DFT results

HSE06 + Boltzmann transport with a constant mean free path gives Heusler AlHfPd2 (Fm-3m) (r2SCAN structure) (remark: the same calculation in r2SCAN missed its lab check; the lattice has imaginary phonons at 295 K in one or more functionals) an ordinary weak-field Hall coefficient at 295 K (negative if electron-like) of 0.097 ×10⁻¹⁰ m³/C. HSE06 on r²SCAN geometries predicts that a Ga atom (bonded to 4 O; 3.51 Å from the defect) at an O vacancy holding two H (charge +2; as one H on metal and a hydroxyl; the missing O was bonded to 3 Ga; nearest metals Ga at 1.8 Å, Ga at 1.8 Å, Ga at 2.6 Å, Ga at 3.1 Å and Ga at 3.5 Å) in amorphous Ga2O3 (remark: such values missed their lab check; a learned potential made the glass) has a quadrupole coupling C_Q of ⁷¹Ga of 16.2 MHz.